{"compound": "bare Ni(111) surface", "system": "surface Ni atom (bonded to H and 9 Ni, and to N of the adsorbate; 0.2 Å above the adsorbate-free surface's top heavy atom) beside the adsorbed product of the step NH3 → NH2* + H* (NH3 dissociates at a bond to H), coverage 1.20 per nm²", "method": "r2SCAN ΔSCF on r2SCAN+rVV10 geometries", "remark": "its calibration, in a metal, may not carry over; the product may have lower forms; about the mean of a spin-split line", "Ni 2p3/2 core-level binding energy (CLBE, Fermi-level reference, aligned to one measured peak) [eV]": 852.28}
{"compound": "clean NiSi(010) (Pnma setting, b the shortest axis)", "system": "surface Ni atom (bonded to 4 Si, and to Cl and W of the adsorbate; 0.2 Å above the adsorbate-free surface's top heavy atom) beside intact adsorbed WCl5, coverage 0.89 per nm²", "method": "PBEsol ΔSCF on r2SCAN+rVV10 geometries", "remark": "its lab check passed, but had no case like this; the thin slab distorts; the surface is metastable, as it has a lower form; its calibration, in a metal, may not carry over; at best metastable, as a reacted form is lower", "Ni 2p3/2 core-level binding energy (CLBE, Fermi-level reference, aligned to one measured peak) [eV]": 852.92}